Simulation summary

Within r²SCAN+rVV10, the reaction O-H* + (O)2Ta(NtBu)(NEt2)* → (O)3Ta(NtBu)* + HNEt2 (later ligand exchange; following O-H* + Ta(NtBu)(NEt2)3 → O-Ta(NtBu)(NEt2)2* + HNEt2 and then O-H* + O-Ta(NtBu)(NEt2)2* → (O)2Ta(NtBu)(NEt2)* + HNEt2; the grafted Ta is bonded to two O and one OH of the surface) on α-Al2O3(0001) hydroxylated to 15.3 bridging OH/nm² (in-plane supercell area of 1.37 nm²) is found to have a highest occupied level of the slab (before the step, relative to vacuum) of -4.75 eV, a lowest unoccupied level of the slab (before the step, relative to vacuum) of -0.76 eV and a change in the cell's outward dipole (at the transition state, from the surface before the step) of 0.02 e Å.
The etch step (*O)3Si(NH2) + H2O(g) → (*O)2Si(NH2)(OH) + *OH (H2O breaking the Si-O back bond) on α-cristobalite SiO2 (101) slab, NH2 coverage 4.9 nm⁻² (simulation cell of 1.63 nm²) was studied in r²SCAN+rVV10 (remark: the surface is metastable, as it has a lower form), where its highest occupied level of the slab (before the step, relative to vacuum) equals -5.93 eV, its lowest unoccupied level of the slab (before the step, relative to vacuum) equals -0.49 eV and its change in the cell's outward dipole (at the transition state, from the surface before the step) equals -0.04 e Å.
Within r²SCAN+rVV10, the etch step (*N)3SiF + HF(g) + HF(g) → (*N)2SiF2 + *NH + HF(g) (HF breaking the Si-N back bond, with a second HF as the proton's relay) on (10-10)-oriented β-Si3N4 covered by NH2 and NH species at respective areal densities of 4.5 and 4.5 per nm² (simulation cell of 1.32 nm²) is found to have a highest occupied level of the slab (before the step, relative to vacuum) of -5.01 eV, a lowest unoccupied level of the slab (before the step, relative to vacuum) of -0.74 eV, a highest occupied level of the slab (after the step, with any gaseous product gone, relative to vacuum) of -4.98 eV and a lowest unoccupied level of the slab (after the step, with any gaseous product gone, relative to vacuum) of -0.80 eV.
The etch step (*Si)2(*SiH)SiI + I2(g) → (*Si)(*SiH)SiI2 + *SiI (I2 breaking the Si-Si back bond) on Si(100)-(2×1), with one H on each dimer atom (1.18 nm² cell) was studied in r²SCAN+rVV10 (remark: its k-points omit Γ, so the gap may be too wide), where its highest occupied level of the slab (before the step, relative to vacuum) equals -5.44 eV and its lowest unoccupied level of the slab (before the step, relative to vacuum) equals -3.76 eV.